ordered Hf0.5Zr0.5O2 [Pc, monoclinic], nitrogen–nitrogen complex (N_O–N_O), polar orthorhombic phase, Hf and Zr in alternate (001) planes, charge +4, at a 4-fold site of O, C1 symmetry, atom: one of the defect's two N, with 1 N, 2 Hf and 1 Zr as neighbours by DFT-r2SCAN => largest principal self-force constant with all other atoms frozen 129.2 eV/Å², second-largest eigenvalue of the single-atom Hessian (all other atoms frozen) 8.34 eV/Å², self-force constant along the softest principal axis with the rest of the lattice frozen 3.14 eV/Å²
diamond cubic silicon, carbon–nitrogen complex (C_Si–N_i), charge 0, C1 symmetry, local vibrational mode: the 4th highest of 5 by DFT-r2SCAN => harmonic frequency 613 1/cm, harmonic LVM frequency (defect carbon as ¹³C instead of ¹²C) 594 1/cm, wavenumber ν̃ in the harmonic approximation (Si-30 replacing one Si-28 atom 1.98 Å away from the defect's C) 610 1/cm
dissociation C6H15NO3 ⇌ C6H14NO3⁻ + H⁺ in water, ligand, in any protonation state: triethanolamine by LC-ωPBE-D3(BJ)/SMD//B3LYP-D4 with no outer waters and a literature proton hydration energy (remark: the same calculation in ωB97M-V/SMD missed its lab check; the method's mean absolute error on like measurements is 3.8 log units) => −log K_a at 25 °C 21.4
pair of neutral N and S atoms in vacuum, lowest electronic state found, head-on collision, by centre-of-mass energy by scalar-relativistic MP2 (remark: not checked against measurements) => r_min(E = 1000 eV) 0.3174 Å, r_min(E = 3000 eV) 0.1874 Å
the aqueous cleavage of the Si-Si bond of SiF-Si at a corner of a ten-atom cage cut from silicon and capped with H, as on a (111) face (a cluster model of silicon) by HF2⁻, 3 further explicit waters, etchant at 1 mol/L, associative path by LC-ωPBE-D3(BJ)/SMD//B3LYP-D4 (remark: this method missed its lab check; the change with temperature is unreliable) => log10 of the Eyring rate constant per bond (s⁻¹) at 80 °C and 1 M etchant -4.1
Si-N cleavage reaction in the SiN_x wet etch by aqueous H3PO4 (model cluster SiF3-NH2), 3 further explicit waters, etchant at 1 mol/L, associative path by PBE0-D3(BJ)/SMD//B3LYP-D4 (remark: this method missed its lab check; in ωB97M-V/SMD it lies below a neighboring minimum, so is no barrier from that side) => ΔG‡(TS2, H transfer) measured from the separated reactants at 25 °C 8.3 kJ/mol
carbon-bridged OSG (SiCOH) with bridging CH2:O = 1:3 (model Si32C16O48H32), one Cl2 molecule, at one cell's lowest site, centred 3.25 Å from the nearest atom of the undisturbed glass, closest contact Cl to O 2.90 Å by PBE0-D3(BJ) on r2SCAN+rVV10 geometries (remark: not checked against measurements; the glass is a bond-switching model; for the intact gas, which may also react with the glass) => incorporation energy relative to the isolated gas species (negative if bound) -0.60 eV
amorphous In-Ga-Zn oxide (In:Ga:Zn = 1:1:2), O atom (bonded to 1 In and 3 Zn; 3.71 Å from the defect) at an O vacancy (charge +2; the missing O was bonded to 1 In, 1 Ga and 2 Zn; nearest metals Zn at 1.8 Å, In at 2.3 Å, Zn at 2.5 Å, Zn at 3.0 Å and Ga at 3.1 Å) by HSE06 on r2SCAN geometries (remark: such values missed their lab check; a learned potential made the glass; includes a lasting rearrangement of the glass) => ¹⁷O quadrupole coupling constant (C_Q) -2.74 MHz
the gas-phase dissociation MgH(NHMe) → Mg(NHMe) + H by ωB97M-V//ωB97X-D3(BJ) (remark: not checked against measurements) => bond strength (BDE, 0 K) 3.09 eV
4H-SiC [P63mc], As on C's site, 4H polytype, hexagonal (h) C site, charge +1, no free-carrier scattering, 1e20 defects/cm³, averaged over directions by r2SCAN + T-matrix and Boltzmann transport (remark: this method missed its lab check on dopants that give free carriers; the defect's scattering is probably a little low) => phononic thermal conductivity k_ph at 200 K 309 W/m·K, phononic thermal conductivity k_ph at 400 K 136 W/m·K, phononic thermal conductivity k_ph at 600 K 92.9 W/m·K
β-silicon nitride, aluminum–hydrogen complex (Al_Si–H_i), charge 0, atom: N with 1 H at 1.06 Å, 2 Si at 1.78 Å and 1 Al at 1.92 Å, 1.1 Å from the defect by r2SCAN ΔSCF (remark: such values missed their lab check) => ΔE_B(N 1s) relative to the same site in the perfect lattice 1.17 eV, N 1s BE shift referenced to the mean over N sites in the pristine host 0.87 eV, initial-state N 1s binding-energy shift with respect to the corresponding site in the pristine crystal 1.03 eV, final-state contribution to the N 1s core-level shift relative to the same site in the perfect crystal 0.14 eV
amorphous In-Zn oxide (In:Zn = 1:1), Zn atom (bonded to 4 O; 3.16 Å from the defect) at interstitial H (charge -1; as a hydroxyl; nearest metals Zn at 2.5 Å, Zn at 2.6 Å, Zn at 2.7 Å, In at 2.8 Å and Zn at 3.0 Å) by DFT-r2SCAN (remark: not checked against measurements; a learned potential made the glass; it may ionize in a larger cell; metals trap two of the electrons, and in HSE06 such forms are almost never as stable as charge +1; includes a lasting rearrangement of the glass; without the cell's charged background, about 0.2 eV higher per unit of positive charge; with the core hole its sign may differ) => Zn 1s XPS binding energy shift (initial-state approximation) referenced to the mean of all Zn sites in the defect-free film -0.18 eV, Zn 1s binding energy shift without final-state effects, relative to the same atom in the absence of the defect -0.19 eV